Simulation summary

Task: estimate the r2SCAN meta-GGA result for Y₄NiPbSb₃ (Immm, No. 71).
Answer: formation energy -1.1 eV/atom

Task: estimate the r2SCAN meta-GGA result for YMnCo₄ (P6/mmm, No. 191).
Answer: maximum local moment m_max 3.28 μ_B, magnetic polarization J 1.29 T, magnitude of the spin polarisation P at the Fermi energy 60 % and FM stabilisation energy against the most favourable competing order 98 meV per magnetic atom

Q: What does r2SCAN meta-GGA give for MgCoNi₆H₂ (Fm3̄m, No. 225)?
A: The formation energy is 0.0 eV/atom.

Task: estimate the PBE disordered spins, mean field result for MnRhAs (Pnma, No. 62) (transition: Curie).
Answer: mean-field estimate of the Curie point from a disordered-spin calculation 904 K